Calculated properties

SiSe (P21/c), temperature: 600, bands: hse06, carriers: holes, doping: 19 by phonons at Γ and the response to a field (r2SCAN) => εs (AMSET input) 9.0, effective polar optical phonon energy ħω_po 15 meV
lanthanum silver oxysulfide (LaAgOS) (#129) by phonons at Γ and the response to a field (r2SCAN) => εs (AMSET input) 26.4, effective polar optical phonon energy ħω_po 37 meV
double perovskite lanthanum magnesium titanate by phonons at Γ and the response to a field (r2SCAN+U) => εs (AMSET input) 31.0, effective polar optical phonon energy ħω_po 65 meV
K2WSe4 (Pnma) by phonons at Γ and the response to a field (r2SCAN+rVV10) => εs (AMSET input) 8.6, effective polar optical phonon energy ħω_po 15 meV
KCuSe (#194) by phonons at Γ and the response to a field (r2SCAN+rVV10) => εs (AMSET input) 9.1, effective polar optical phonon energy ħω_po 23 meV
SnP2Se3S3 (R3) by phonons at Γ and the response to a field (r2SCAN+rVV10) => εs (AMSET input) 11.2, effective polar optical phonon energy ħω_po 23 meV
SrZnO2 (Pnma), temperature: 300, carriers: electrons, doping: 19 by phonons at Γ and the response to a field (r2SCAN+rVV10) => εs (AMSET input) 12.7, effective polar optical phonon energy ħω_po 57 meV
In2Te2S (#9), temperature: 600, bands: hse06, carriers: holes, doping: 19 by phonons at Γ and the response to a field (r2SCAN+rVV10) => εs (AMSET input) 12.3, effective polar optical phonon energy ħω_po 18 meV
Na3AlAs2 (Ibam), temperature: 300, carriers: electrons, doping: 19 by phonons at Γ and the response to a field (r2SCAN+rVV10) => εs (AMSET input) 14.2, effective polar optical phonon energy ħω_po 22 meV
Sr3GeBr2 (#12), temperature: 600, bands: hse06, carriers: holes, doping: 19 by phonons at Γ and the response to a field (r2SCAN) => εs (AMSET input) 15.2, effective polar optical phonon energy ħω_po 17 meV
zinc monoarsenide (ZnAs) (#61), temperature: 600, carriers: electrons, doping: 19 by phonons at Γ and the response to a field (r2SCAN+rVV10) => εs (AMSET input) 22.6, effective polar optical phonon energy ħω_po 20 meV
BiIrS (#198) by phonons at Γ and the response to a field (r2SCAN+rVV10) => εs (AMSET input) 25.6, effective polar optical phonon energy ħω_po 20 meV
AgCd2AlS4 (Pmn21), temperature: 600, bands: hse06, carriers: holes, doping: 19 by phonons at Γ and the response to a field (r2SCAN+rVV10) => εs (AMSET input) 8.2, effective polar optical phonon energy ħω_po 36 meV
CuGaSiSe4 (#82) by phonons at Γ and the response to a field (r2SCAN) => εs (AMSET input) 9.7, effective polar optical phonon energy ħω_po 30 meV
Ag2HgGeTe3S (Cm) by phonons at Γ and the response to a field (r2SCAN) => εs (AMSET input) 16.1, effective polar optical phonon energy ħω_po 13 meV
Bi2SnTe4 (#166) by phonons at Γ and the response to a field (r2SCAN+rVV10) => εs (AMSET input) 120.7, effective polar optical phonon energy ħω_po 16 meV